Q: What does HSEsol give for Sc₆Al₂NO [Fm3̄m, #225]?
A: The Poisson's ratio (Hill) is 0.188, the longitudinal sound speed in the polycrystalline material is 8.261 km s⁻¹, the polycrystalline transverse sound velocity is 5.119 km s⁻¹ and the Debye temperature from elastic wave velocities is 660.9 K.

Q: What does DFT (PBEsol) give for In2Al2PAs3 [P-4m2] (+1% biaxial strain in the (110) plane)?
A: The E(ε) − E(0) is 1.397 meV/atom and the average in-plane stress (σxx + σyy)/2 (tensile > 0) is 0.906 GPa.

Q: What does DFT (PBEsol) give for YAu₅ [P4/mmm, #123]?
A: The elastic constant C33 is 190.3 GPa, the elastic constant C44 is 32.44 GPa, the directionally averaged bare plasma frequency is 5.616 eV, the Drude plasma frequency for light polarized in the basal plane is 5.730 eV, the c-axis unscreened plasma energy is 5.382 eV and the product of resistivity and electron mean free path, averaged over directions is 13.29 10⁻¹⁶ Ω m².

Q: What does AM05 give for Co₂AgAl [P3m1, #156] (+2% [11̄00] uniaxial strain)?
A: The mean density of states in a window of roughly ±0.2 eV centred on EF is 0.818 states/eV per atom, the mean magnitude of the group velocity on the Fermi surface is 2.899 10⁵ m/s, the spin polarisation of the electronic states near the Fermi level is -50.05 % and the highest spin magnetic moment among all atomic sites is 1.814 μB.

Q: What does hybrid DFT (HSE06) give for Zn4SSe2Te [P-4m2]?
A: The volume is 23.7 Å³ per atom.

Q: What does HSE12s give for PtAl₄Si [P4/mmm, #123]?
A: The bulk modulus is 114 GPa.

Task: estimate the DFT (r2SCAN) result for In₃Al₄As₇ [R3m, #160].
Answer: volume 25.2 Å³ per atom

Q: What does DFT (r2SCAN) give for Mo₃Ru [Immm, #71]?
A: The density ρ is 10.63 g/cm³, the average nearest-neighbour interatomic distance is 2.644 Å, the a-axis lattice constant is 3.116 Å, the unit cell dimension b is 4.441 Å, the lattice parameter c is 8.778 Å and the average of the 8 shortest interatomic distances from the Mo site is 2.692 Å.